First-principles data

* α-cristobalite SiO2(101) with 4.9 Q3 silanols (single Si-OH) per nm², reaction O-Ru(C5H5)* + O3 → O-Ru(C5H5O3)* (oxidant's insertion; following O-H* + RuCp2 → O-Ru(C5H5)* + CpH; the grafted Ru is bonded to one O and one OH of the surface), in-plane supercell area 1.63 nm²: HSE06-D3(BJ)//r2SCAN+rVV10 (remark: not checked against measurements) reaction energy (from the separated reactants to the product) -1.45 eV
* formation of SiCl* and I* from adsorbed SiClI on (010)-oriented ScSi with Sc/Si surface termination (Miller indices for c < a < b): optB88-vdW//rev-vdW-DF2 (remark: not checked against measurements; a bond is so stretched that an adsorbate may be little more than its pieces) reaction energy (each species adsorbed separately) -1.56 eV
* *IrF6 + *Si → *IrF5 + *SiF on Ir(100): rev-vdW-DF2 (remark: this method puts whole depositions too far uphill) reaction energy (each species adsorbed separately) -3.12 eV
* Si2H6* → 2 SiH3* on Si-terminated Mo3Si(110) with 3.0 CO/nm² preadsorbed, slab cell with a surface area of 1.35 nm²: r2SCAN+rVV10//rev-vdW-DF2 (remark: not checked against measurements; an adsorbate has partly split) reaction energy (each species adsorbed separately) -0.84 eV
* Si(111), with one CH3 on each top Si atom, etch step (*Si)3Si(CH3) + HF(g) + H2O(g) → (*Si)2SiF(CH3) + *SiH + H2O(g) (HF breaking the Si-Si back bond, with H2O as the proton's relay), 1.15 nm² cell: HSE06-D3(BJ)//r2SCAN+rVV10 (remark: not checked against measurements) reaction energy (from the separated reactants to the separated products, at the best site found) 0.17 eV
* scission of surface-bound CHC into surface-bound CH and a carbon adatom on Rh(100): RPBE//rev-vdW-DF2 (remark: not checked against measurements) reaction energy (each species adsorbed separately) -0.74 eV
* CHCN(ads) → CH(ads) + CN(ads) on NiAl(100) with Al termination: rev-vdW-DF2 (remark: not checked against measurements) reaction energy (each species adsorbed separately) 0.13 eV
* CH3CH2I* → C2H5* + I* over Ru(0001) with a C2H5 precoverage of 4.9 per nm², slab cell with a surface area of 1.02 nm²: r2SCAN+rVV10//rev-vdW-DF2 (remark: not checked against measurements; the layer has a lower arrangement that the search missed; the search may have missed a lower arrangement of the layer) reaction energy (each species adsorbed separately) -1.74 eV
* SiH3Cl* dissociation into SiH3* and Cl* on Si-terminated NbSi2(10-12) with 5.2 preadsorbed I atoms per nm², slab cell with a surface area of 1.53 nm²: optB88-vdW//rev-vdW-DF2 (remark: not checked against measurements; the layer rearranges into a higher form than its reference, and a lower one may exist; an adsorbed state may be short-lived) reaction energy (each species adsorbed separately) -0.70 eV
* InN (10-10) surface, otherwise clean, reaction AlCl3(g) + NH2* → NH(AlCl2)* + HCl(g) (exchange with a surface group; the two bonds swap partners) at a surface In atom, H on an adjacent N, 1.61 nm² surface cell: RPBE//r2SCAN+rVV10 (remark: not checked against measurements; other bonds change too; the surface rearranged as it relaxed) reaction energy (from the separated reactants to the separated products) -0.65 eV, reaction energy (from the separated reactants to the adsorbed products, before desorption) -1.02 eV, desorption energy of the gaseous product 0.37 eV
* reaction CHC* → CH* + C* on Al-terminated D023-ZrAl3(110): rev-vdW-DF2 (remark: not checked against measurements) reaction energy (each species adsorbed separately) -0.01 eV
* sp²-hybridized amorphous BN, reaction B-N + H2S → B-SH + H-N of one molecule with one B-N bond, one 1.48 Å bond screened for low saddle-point and product energies, nearest neighbours 3 N for the attacked B and 3 B for the leaving N, whose remaining bonds lie 102° and 143° from this one: rev-vdW-DF2 on r2SCAN+rVV10 geometries (remark: the same calculation in r2SCAN+rVV10 missed its lab check on reaction energies; the glass is a bond-switching model; other bonds change too) reaction energy (from the free gas and the empty glass, negative if favourable) -2.01 eV
* reaction AlH* → Al* + H* on Al/Cu-terminated η2-CuAl(001) (axes b < c < a): optB88-vdW//rev-vdW-DF2 (remark: this method puts whole depositions too far uphill) reaction energy (each species adsorbed separately) 0.14 eV
* hydrogenated amorphous silicon, with 10% H (modelled as H12Si108), reaction Si-Si + CH3OH → Si-OCH3 + H-Si of one molecule with one Si-Si bond, at one 2.38 Å bond picked as typical, with the attacked Si bonded to 4 Si, and the leaving Si to 4 Si at angles of 96°, 110° and 131° to the bond: PBE0-D3(BJ) on r2SCAN+rVV10 geometries (remark: the same calculation in r2SCAN+rVV10 missed its lab check on reaction energies; a learned potential made the glass; some cells of the glass have a lower form; the search may have missed a lower form) reaction energy (from the free gas and the empty glass, negative if favourable) 1.73 eV
* decomposition of chemisorbed or physisorbed CH3O to surface-bound HCHO and H on Al/Ru-terminated RuAl(110): RPBE//rev-vdW-DF2 (remark: not checked against measurements) reaction energy (each species adsorbed separately) -0.04 eV
* amorphous Nb2O5, reaction Nb-O + H2 → Nb-H + H-O of one molecule with one Nb-O bond, at one 1.86 Å bond picked as typical, with the attacked Nb bonded to 6 O, and the leaving O to 2 Nb at an angle of 145° to the bond: PBE0-D3(BJ) on r2SCAN+rVV10 geometries (remark: the same calculation in r2SCAN+rVV10 missed its lab check on reaction energies; a learned potential made the glass; other bonds change too; the search is unsure in glasses with a metal; reducing the cations instead may be far more favourable; the attacked bond doesn't fully break) reaction energy (from the free gas and the empty glass, negative if favourable) 1.03 eV
* GaN(0001) surface with OH on three out of every four top Ga atoms and H2O on the fourth, reaction O-H* + Si2Cl6 → O-Si(SiCl3)Cl2* + HCl (first ligand exchange; SiCl3 = trichlorosilyl), in-plane supercell area 1.05 nm²: rev-vdW-DF2//r2SCAN+rVV10 (remark: not checked against measurements; the polar slab has an unscreened field) reaction energy (from the separated reactants to the separated products) -0.48 eV
* the reaction CH3CH2OH* → CH3CHOH* + H* on Mo(110) precovered with 3.6 PF3 per nm², 1.12 nm² cell: r2SCAN+rVV10//rev-vdW-DF2 (remark: not checked against measurements) reaction energy (each species adsorbed separately) -0.61 eV
* Ge(111) capped by a monolayer of Br, one on each topmost Ge, etch step (*Ge)2GeBr2 + HCl(g) → (*Ge)GeBr2Cl + *GeH (HCl breaking the Ge-Ge back bond; once the site has reacted with 1 Br2), 1.25 nm² slab cell: rev-vdW-DF2//r2SCAN+rVV10 (remark: not checked against measurements; an adsorbed atom starts beneath the surface; includes the strain of a crowded layer; other bonds change too; the path was followed in a higher electronic state) reaction energy (from the separated reactants to the product) -1.40 eV
* reaction TiCp2* → Ti(cyclo[CCHCHCHCH])(Cp)* + H* on Si/Ti-terminated C54-TiSi2(131) (axes a < b < c): RPBE//rev-vdW-DF2 (remark: this method puts whole depositions too far uphill; an adsorbate's ring lies on the surface, and has nearly left its metal) reaction energy (each species adsorbed separately) 0.04 eV
* amorphous Al2O3 with 7.2 OH per nm², reaction O-H* + TiCl4 → O-TiCl3* + HCl (first ligand exchange), 1.11 nm² cell: ωB97M-V//r2SCAN+rVV10 (remark: not checked against measurements; one patch of a glass that a learned potential made; other bonds change too) reaction energy (from the separated reactants to the separated products) -1.12 eV, reaction energy (from the separated reactants to the adsorbed products, before desorption) -1.30 eV, desorption energy of the gaseous product 0.19 eV
* reaction SiClN(C(CH3)(NCH(CH3)2))(CH(CH3)2)* → iPr-amd* + SiCl* on Ni/Si-terminated NiSi(010) (axes b < a < c), iPr-amd: N,N'-diisopropylacetamidinate: r2SCAN+rVV10//rev-vdW-DF2 (remark: not checked against measurements) reaction energy (each species adsorbed separately) -0.79 eV
* decomposition of chemisorbed or physisorbed CH3N(CH2)CHCH to surface-bound CH3N(CH)CHCH and H on Co/Si-terminated CoSi2(110): optB88-vdW//rev-vdW-DF2 (remark: not checked against measurements) reaction energy (each species adsorbed separately) 0.07 eV
* reaction ZrBr* + H* → Zr* + HBr* on Si-terminated ZrSi2(021) (axes c < a < b): rev-vdW-DF2 (remark: this method puts whole depositions too far uphill) reaction energy (each species adsorbed separately) 2.61 eV